DFT results

| crystal | system | theory | remark | reaction threshold energy from thermochemistry at 0 K [eV] |
|---|---|---|---|---|
| gas-phase electron–WSF4 collision process yielding the WF4⁺ fragment ion, a neutral S atom and 2 free electrons | - | PBE0-D3(BJ)//ωB97X-D3(BJ) | not checked against measurements | 13.82 |
| the gas-phase dissociative electron attachment e⁻ + SiCl2Br → SiClBr + Cl⁻ | - | ωB97M-V//ωB97X-D3(BJ) | not checked against measurements | -0.85 |
| gas-phase dissociative ionization e⁻ + GaMe(NH2) → Ga(NH2) + CH3⁺ + 2 e⁻ | - | r²SCAN-D4//ωB97X-D3(BJ) | not checked against measurements | 11.26 |
| gas-phase dissociative electron attachment e⁻ + InMeEt → InMe⁻ + C2H5 | - | r²SCAN-D4//ωB97X-D3(BJ) | not checked against measurements | 0.54 |
| gas-phase ion-pair dissociation e⁻ + IrO2F → IrO2⁺ + F⁻ + e⁻ | - | ωB97M-V//ωB97X-D3(BJ) | not checked against measurements | 11.25 |
| gas-phase dissociative ionization e⁻ + CuCp(NCMe) → CuCp + MeCN⁺ + 2 e⁻ | NCMe: acetonitrile | ωB97M-V//ωB97X-D3(BJ) | not checked against measurements | 13.26 |
| dissociation of an isolated HfOBr2 molecule into HfOBr and Br⁻ upon capture of a free electron | - | r²SCAN-D4//ωB97X-D3(BJ) | not checked against measurements | 1.03 |
| the gas-phase dissociative electron attachment e⁻ + SiFBr2I → SiFBr2⁻ + I | - | PBE0-D3(BJ)//ωB97X-D3(BJ) | not checked against measurements | 0.22 |
| dissociation of an isolated CHI2 molecule into CHI and I⁻ upon capture of a free electron | - | CCSD(T)//ωB97X-D3(BJ) | not checked against measurements; a ground state's spin is unsure; spin-contaminated | -0.51 |
| neutral loss of PF3 on electron ionization of gas-phase RuH2(PF3)4 (giving rearranged RuH2(PF3)3⁺ + 2e⁻) | - | B2GP-PLYP-D3(BJ)//ωB97X-D3(BJ) | not checked against measurements | 10.29 |
| gas-phase dissociative electron attachment e⁻ + P(tBu)Cl2 → PCl2 + tBu⁻ | - | PBE0-D3(BJ)//ωB97X-D3(BJ) | not checked against measurements | 2.82 |
| dissociative electron capture by gaseous LaCl2I to give LaCl2⁻ and atomic iodine | - | CCSD(T)//ωB97X-D3(BJ) | not checked against measurements; includes a large, rough spin-orbit shift | 2.36 |